DFT results

the reaction Ru(CH2CHCHCH2)(PhEt)(g) + 8 N2O(g) → Ru(s) + PhEt(g) + 4 CO2(g) + 3 H2(g) + 8 N2(g) (PhEt: ethylbenzene) was studied in rev-vdW-DF2 (remark: this method missed its lab check, putting depositions too far uphill), where its ΔE_elec of reaction equals -19.26 eV, its Δ_rG at 200 °C, p_i = 1 bar for every gas equals -24.86 eV, its Δ_rG at 300 °C, p_i = 1 bar for every gas equals -25.85 eV and its Δ_rG at 400 °C, p_i = 1 bar for every gas equals -26.86 eV. the reaction of gaseous Ti(C6H6)2 with 2 SiH3CH3(g) to give solid TiSi2, 2 C6H6(g), 2 H2(g) and 2 CH4(g) was studied in r²SCAN+rVV10//rev-vdW-DF2 (remark: this method missed its lab check, putting depositions too far uphill), where its ΔE_elec of reaction equals -2.33 eV, its Δ_rG at 200 °C, p_i = 1 bar for every gas equals -3.81 eV, its Δ_rG at 300 °C, p_i = 1 bar for every gas equals -4.13 eV and its Δ_rG at 400 °C, p_i = 1 bar for every gas equals -4.44 eV. WOCl4(g) + 2 H2(g) -> W(s) + 1/2 O2(g) + 4 HCl(g) was studied in rev-vdW-DF2 (remark: this method missed its lab check, putting depositions too far uphill), where its ΔE_elec of reaction equals 3.76 eV, its Δ_rG at 200 °C, p_i = 1 bar for every gas equals 2.67 eV, its Δ_rG at 300 °C, p_i = 1 bar for every gas equals 2.45 eV and its Δ_rG at 400 °C, p_i = 1 bar for every gas equals 2.23 eV.